First-principles data

IrBO3 [R-3c, rhombohedral]
functional: PBEsol
volume: 9.1 Å^3/atom

HgZnAg2Pd4 [P4/mmm, tetragonal]
functional: r²SCAN+SOC
volume: 15.9 Å^3/atom

MoWCoNi2Si4 [P1]
functional: PBEsol
volume: 13.8 Å^3/atom

Ni4BSi [P4/mmm, tetragonal]
functional: PBEsol
volume: 10.6 Å^3/atom

NiPt2Co2Fe5 [P4mm, tetragonal], (100)-plane biaxial strain: +2.4%
functional: PBEsol
volume: 12.3 Å^3/atom

Cd3Pb2SeTe4 [I4mm, tetragonal], at 3 GPa
functional: MACE-MPA-0 (machine-learned potential)
volume: 28.9 Å^3/atom

MoFe3 [P63/mmc]
functional: PET-OMat-S (machine-learned potential)
volume: 11.7 Å^3/atom

Ni4Zr2HfGe4 [Immm, orthorhombic], +1% axial strain in the [100] direction
functional: PET-OMat-S (machine-learned potential)
volume: 15.2 Å^3/atom